Computed values

14H-SiC in P3m1 by HSE06@PBE => calculated smallest direct gap 3.985 eV [experimental value: SiC (3C, F-43m): smallest direct gap 6.0 eV (298 K)]
CuAgO in Cmme, orthorhombic, at 5 GPa by HSE06 hybrid DFT (remark: doubtful: the step to a band edge, which was taken from another method's bands, may not hold here) => calculated smallest direct gap 1.147 eV